Task: estimate the PBEsol result for ordered AlP0.5Sb0.5 [P3m1] (uniaxially strained by -1.5% along [11-20]).
Answer: volume 24.3 Å³/atom

Q: What does PET-OMat-S (machine-learned potential) give for GaSc2N3 [I4/mmm] (under uniaxial strain of -3.6% in the [001] direction, other dimensions fixed) (remark: without LO-TO splitting)?
A: The highest zone-center phonon frequency is 733 cm-1.

Q: What does Tersoff (force field) give for Si5C3 [P-43m] (+3% (001) biaxial strain, out-of-plane dimension fixed)?
A: The lowest optical phonon at the zone centre (negative if imaginary) is 273.4 cm⁻¹.

Q: What does PBEsol give for RuCo5 [C2/m] (-2% biaxial strain in the (100) plane)?
A: The lattice constant a is 13.00 Å, the lattice constant b is 2.443 Å, the lattice constant c is 4.237 Å, the density is 10.34 g/cm³, the mean distance to the nearest neighbour is 2.426 Å and the shortest distance from Co to its first shell of neighbours is 2.413 Å.